First-principles data

## pristine aluminum (111) substrate, Hf atom (in Cl3Hf; bonded to 3 Cl, and to 3 Al of the surface) of the adsorbed product of the step HfCl4 → HfCl3* + Cl*, adsorbed at a surface density of 0.91 × 10¹⁴ per cm²
RPBE ΔSCF on r²SCAN+rVV10 geometries results
remark: not checked against measurements; the product may have lower forms; less sure for a transition metal in a compound
core-level Hf 4f7/2 binding-energy shift (relative to Hf bonded to 4 Cl in gaseous HfCl4, after adding the adsorbate-free surface's work function): -4.19 eV

## Si3N4 (amorphous, 4.3 NH2 + 4.3 NH per nm²), Hf atom (bonded to 4 O, and to 2 N of the surface) of intact adsorbed Hf(OMe)4, adsorbed at a surface density of 0.86 × 10¹⁴ per cm²
PBEsol ΔSCF on r²SCAN+rVV10 geometries results
remark: not checked against measurements; one small patch, and a learned potential made the glass; the surface is metastable, as it has a lower form; less sure for a transition metal in a compound
core-level Hf 4f7/2 binding-energy shift (relative to Hf bonded to 4 O in gaseous Hf(OMe)4): -1.19 eV

## hydroxylated hexagonal La2O3(0001) surface at a coverage of 10.0 OH nm⁻², Hf atom (in C6H18HfN3; bonded to 3 N, and to 3 O of the surface) of the adsorbed product of the step O-H* + Hf(NMe2)4 → O-Hf(NMe2)3* + HNMe2, adsorbed at a surface density of 0.83 × 10¹⁴ per cm²
HSE06 ΔSCF on r²SCAN+rVV10 geometries results
remark: not checked against measurements; one of several forms of this termination; the surface is metastable, as it has a lower form; the product may have lower forms; a little less sure, as it converged slowly; less sure for a transition metal in a compound
core-level Hf 4f7/2 binding-energy shift (relative to Hf bonded to 4 N in gaseous Hf(NMe2)4): -1.51 eV

## α-cristobalite SiO2 (101) with silanol number αOH = 4.9 nm⁻² (single silanols), Hf atom (in Cl3H2HfO3Zr; bonded to 3 O, and to 2 O of the surface) of the adsorbed product of the step Hf-O-H* + ZrCl4 → Hf-O-ZrCl3* + HCl (earlier: HfCl4 binds at O-H and loses Cl as HCl, then H2O replaces the grafted group's Cl with OH, releasing HCl (three times)), adsorbed at a surface density of 0.61 × 10¹⁴ per cm²
r²SCAN ΔSCF on r²SCAN+rVV10 geometries results
remark: not checked against measurements; the product may have lower forms; less sure for a transition metal in a compound
core-level Hf 4f7/2 binding-energy shift (relative to Hf bonded to 4 Cl in gaseous HfCl4): -1.15 eV
initial-state part of the Hf 4f7/2 shift (relative to Hf bonded to 4 Cl in gaseous HfCl4): -0.78 eV
final-state (screening) part of the Hf 4f7/2 shift (relative to Hf bonded to 4 Cl in gaseous HfCl4): -0.37 eV

## hydroxylated monoclinic HfO2(-111), with 2.3 terminal OH and 2.3 bridging OH per nm², surface Hf atom (bonded to 6 O, and to Cl of the adsorbate; 1.5 Å below the adsorbate-free surface's top heavy atom; one of 2 alike) beside intact adsorbed Si2Cl6, coverage 0.76 per nm²
HSE06 ΔSCF on r²SCAN+rVV10 geometries results
remark: its lab check passed, but had no case like this; partly dissociated, with a bond stretched by over 18%; at best metastable, as a reacted form is lower; less sure for a transition metal in a compound
core-level Hf 4f7/2 binding-energy shift (relative to the substrate's own line): 0.25 eV

## distorted cubic TaN(100) without adsorbates, Hf atom (bonded to 4 Cl, and to N of the surface) of intact adsorbed HfCl4, adsorbed at a surface density of 0.65 × 10¹⁴ per cm²
RPBE ΔSCF on r²SCAN+rVV10 geometries results
remark: not checked against measurements; the thin slab distorts; the surface is metastable, as it has a lower form; the slab is probably too thin, so it may be 0.4 eV off; less sure for a transition metal in a compound
core-level Hf 4f7/2 binding-energy shift (relative to Hf bonded to 4 Cl in gaseous HfCl4, after adding the adsorbate-free surface's work function): -5.22 eV

## pristine tungsten (110) substrate, Hf atom (bonded to 4 O, and to W of the surface) of intact adsorbed Hf(OMe)4, adsorbed at a surface density of 0.88 × 10¹⁴ per cm²
PBEsol ΔSCF on r²SCAN+rVV10 geometries results
remark: not checked against measurements; less sure for a transition metal in a compound
core-level Hf 4f7/2 binding-energy shift (relative to Hf bonded to 4 O in gaseous Hf(OMe)4, after adding the adsorbate-free surface's work function): -1.41 eV

## pristine ruthenium (0001) substrate, Hf atom (in Cl3Hf; bonded to 3 Cl, and to 3 Ru of the surface) of the adsorbed product of the step HfCl4 → HfCl3* + Cl*, adsorbed at a surface density of 0.99 × 10¹⁴ per cm²
PBEsol ΔSCF on r²SCAN+rVV10 geometries results
remark: not checked against measurements; the product may have lower forms; less sure for a transition metal in a compound
core-level Hf 4f7/2 binding-energy shift (relative to Hf bonded to 4 Cl in gaseous HfCl4, after adding the adsorbate-free surface's work function): -3.30 eV

## bare amorphous Al2O3, Hf atom (bonded to 4 Cl, and to 2 O of the surface) of intact adsorbed HfCl4, coverage 0.90 per nm²
r²SCAN ΔSCF on r²SCAN+rVV10 geometries results
remark: not checked against measurements; one small patch, and a learned potential made the glass; at best metastable, as a reacted form is lower; less sure for a transition metal in a compound
core-level Hf 4f7/2 binding-energy shift (relative to Hf bonded to 4 Cl in gaseous HfCl4): -1.02 eV
initial-state part of the Hf 4f7/2 shift (relative to Hf bonded to 4 Cl in gaseous HfCl4): -0.07 eV
final-state (screening) part of the Hf 4f7/2 shift (relative to Hf bonded to 4 Cl in gaseous HfCl4): -0.95 eV

## gaseous methoxo(methyl)bis(methylcyclopentadienyl)hafnium (Hf(MeCp)2Me(OMe)), Hf atom (bonded to O and 11 C), single molecule in vacuum
PBEsol ΔSCF on r²SCAN+rVV10 geometries results
remark: its lab check passed, but lacked some of these elements; less sure for a transition metal in a compound
core-level Hf 4f7/2 binding-energy shift (relative to Hf bonded to 4 Cl in gaseous HfCl4): -3.27 eV